DFT results

a substrate-free HfO<sub>2</sub> film with a thickness of 8 cation layers, cut parallel to the (011) plane of the polar Pca21 crystal (polar axis c, with 1 × (Cl⁻ added on the positive face and H⁺ added on the negative face) per 37 Å² cell) was studied in HSE06 on r²SCAN+rVV10 geometries (remark: this method missed its lab check; sensitive to the arrangement of H; the k-mesh can miss a band edge), where its ionisation energy (from the bulk band edge, polarization's positive face) equals 9.72 eV and its ionisation energy (from the bulk band edge, polarization's negative face) equals 6.84 eV.
Within r²SCAN+rVV10, a free-standing (100) nanosheet of β-Ga<sub>2</sub>O<sub>3</sub> (C2/m) containing 6 layers of cations (indexed on a 12.2 × 3.0 × 5.8 Å cell, 2×1 cell, with 4 H2O taken up on each face per 35 Å² cell) (remark: not checked against measurements; some molecules are loosely bound and turn easily; sensitive to the arrangement of H; the k-mesh can miss a band edge) is found to have an ionisation energy (mean of both faces) of 6.72 eV, an electron affinity (mean of both faces) of 3.58 eV and a calculated band gap (counting any surface states) of 3.15 eV.
Within one-shot HSE06 on r²SCAN+rVV10 orbitals and geometries, a substrate-free ZrO<sub>2</sub> film 3 cation layers thick, cut parallel to the (111) plane of the cubic Fm-3m crystal (bare, held to its symmetry) (remark: this method missed its lab check; keeps its phase only while its symmetry is held; the k-mesh can miss a band edge) is found to have an ionisation energy (from the bulk band edge, mean of both faces) of 7.84 eV.
a free-standing (210) slab of antipolar orthorhombic (Pbca) Hf<sub>0.5</sub>Zr<sub>0.5</sub>O<sub>2</sub> with 3 cation layers (indexed on a 10.0 × 5.2 × 5.1 Å cell, Hf and Zr in alternate planes, bare) was studied in one-shot HSE06 on r²SCAN+rVV10 orbitals and geometries (remark: this method missed its lab check; it may have no barrier to the lower form; only metastable; the k-mesh can miss a band edge), where its ionisation energy (from the bulk band edge, mean of both faces) equals 6.91 eV.